Formula  Space group  System  Theory  Remark  Result
Nb5Ir4Pd  P4/mmm  (101) surface, 5.6 Å film  r2SCAN+SOC  -  average DOS within approximately ±0.2 eV of the Fermi level 1.103 states/eV per atom
Nb5Te4  I4/m  As substituting for Nb (7-fold site), 1 in 15  DFT-r2SCAN  doubtful: the cells may differ in a second way, such as a distortion that only some of them made, so their differences needn't come from the stated change  average DOS within approximately ±0.4 eV of the Fermi level 0.485 states/eV per atom